First-principles data

A (0001)-oriented surface of Ru-Ir compound Ru<sub>5</sub>Ir (P-62m, hexagonal) was studied in RPBE, where its ΔE<sub>ads</sub> of undissociated N<sub>2</sub> at the RPBE level equals -0.41 eV. Within RPBE, a (110)-oriented surface of D03-ordered AlFe<sub>3</sub> is found to have a ΔE<sub>ads</sub> of undissociated N<sub>2</sub> at the RPBE level of -0.35 eV. Within RPBE, a (001)-oriented surface of Mn-Fe-Ga compound Mn<sub>4</sub>FeGa (C2/m, monoclinic) is found to have a ΔE<sub>ads</sub> of undissociated N<sub>2</sub> at the RPBE level of -0.31 eV. The (10-12) surface of SrGaGe2 (P-3m1) was studied in RPBE, where its ΔE<sub>ads</sub> of undissociated N<sub>2</sub> at the RPBE level equals -0.10 eV. A (10-12)-oriented surface of yttrium aluminum germanide YAl<sub>2</sub>Ge<sub>2</sub> (P-3m1, trigonal) was studied in RPBE, where its ΔE<sub>ads</sub> of undissociated N<sub>2</sub> at the RPBE level equals -0.20 eV. A (01-12)-oriented surface of calcium rhodium silicide Ca<sub>2</sub>Rh<sub>3</sub>Si (R-3m, rhombohedral) was studied in RPBE, where its ΔE<sub>ads</sub> of undissociated N<sub>2</sub> at the RPBE level equals -0.70 eV. Within RPBE, the (10-10) surface of Ba6PtAu (P-31c) is found to have a ΔE<sub>ads</sub> of undissociated N<sub>2</sub> at the RPBE level of -1.13 eV. Within RPBE, a (107)-oriented surface of Co-Ni compound Co<sub>3</sub>Ni<sub>4</sub> (I4/mmm, tetragonal) is found to have a ΔE<sub>ads</sub> of undissociated N<sub>2</sub> at the RPBE level of -0.17 eV. The (10-10) surface of TmRu3B2 (P6/mmm) was studied in RPBE, where its ΔE<sub>ads</sub> of undissociated N<sub>2</sub> at the RPBE level equals -1.12 eV. A (101)-oriented surface of Nb-Rh compound NbRh (P4/mmm, tetragonal) was studied in RPBE, where its ΔE<sub>ads</sub> of undissociated N<sub>2</sub> at the RPBE level equals -0.67 eV. A (130)-oriented surface of yttrium hafnium nitride Y<sub>4</sub>HfN<sub>5</sub> (I4, tetragonal) was studied in RPBE, where its ΔE<sub>ads</sub> of undissociated N<sub>2</sub> at the RPBE level equals -0.25 eV. Within RPBE, a (301)-oriented surface of Ru-Ir compound Ru<sub>5</sub>Ir<sub>4</sub> (I4/mmm, tetragonal) is found to have a ΔE<sub>ads</sub> of undissociated N<sub>2</sub> at the RPBE level of -0.29 eV. Within RPBE, a (107)-oriented surface of Pr-Ni-Ga compound Pr<sub>3</sub>Ni<sub>4</sub>Ga<sub>4</sub> (Immm, orthorhombic) is found to have a ΔE<sub>ads</sub> of undissociated N<sub>2</sub> at the RPBE level of -0.41 eV. Within RPBE, the (101) surface of WPt (P4/mmm) is found to have a ΔE<sub>ads</sub> of undissociated N<sub>2</sub> at the RPBE level of -0.52 eV. A (111)-oriented surface of Ti-Mn-Be compound TiMnBe<sub>4</sub> (F-43m, cubic) was studied in RPBE, where its ΔE<sub>ads</sub> of undissociated N<sub>2</sub> at the RPBE level equals -1.68 eV. A (103)-oriented surface of yttrium iron boride YFe<sub>2</sub>B<sub>2</sub> (I4/mmm, tetragonal) was studied in RPBE, where its ΔE<sub>ads</sub> of undissociated N<sub>2</sub> at the RPBE level equals -0.68 eV. Within RPBE, a (01-12)-oriented surface of Fe-Co compound FeCo<sub>5</sub> (P-3m1, trigonal) is found to have a ΔE<sub>ads</sub> of undissociated N<sub>2</sub> at the RPBE level of -0.15 eV. Within RPBE, the (112) surface of Fe3Co4Ge (P4/mmm) is found to have a ΔE<sub>ads</sub> of undissociated N<sub>2</sub> at the RPBE level of -0.10 eV. A (0001)-oriented surface of Y-Co-Ni compound Y<sub>2</sub>CoNi<sub>5</sub> (R3m, rhombohedral) was studied in RPBE, where its ΔE<sub>ads</sub> of undissociated N<sub>2</sub> at the RPBE level equals -1.38 eV. Within RPBE, a (10-10)-oriented surface of Hf-Mn compound HfMn<sub>3</sub> (P3m1, trigonal) is found to have a ΔE<sub>ads</sub> of undissociated N<sub>2</sub> at the RPBE level of -1.89 eV. Within RPBE, a (111)-oriented surface of zirconium rhodium germanide Zr<sub>4</sub>Rh<sub>7</sub>Ge<sub>6</sub> (Im-3m, cubic) is found to have a ΔE<sub>ads</sub> of undissociated N<sub>2</sub> at the RPBE level of -0.34 eV. The (001) surface of Ba6SnO2 (C2/m) was studied in RPBE, where its ΔE<sub>ads</sub> of undissociated N<sub>2</sub> at the RPBE level equals -0.92 eV. Within RPBE, a (10-10)-oriented surface of hafnium tin nitride Hf<sub>3</sub>SnN<sub>2</sub> (P6<sub>3</sub>/mmc, hexagonal) is found to have a ΔE<sub>ads</sub> of undissociated N<sub>2</sub> at the RPBE level of -0.65 eV. Within RPBE, a (100)-oriented surface of antiperovskite InCo<sub>3</sub>N is found to have a ΔE<sub>ads</sub> of undissociated N<sub>2</sub> at the RPBE level of -0.39 eV.